Calculated properties

an O vacancy near the interface of amorphous La2O3 on amorphous SiO2, 2.2 Å into the amorphous La2O3 from interface 2, at a site bonded to 4 La by DFT-HSE06 (remark: one site in one model; shallow levels aren't counted; a nearby site is lower; a lower state of another sort isn't counted; a lower structure may be missing) => lowest-formation-energy charge state with the Fermi level at the valence band edge of amorphous La2O3 2 e, equilibrium charge state at EF = EC in a-La2O3 0.00 e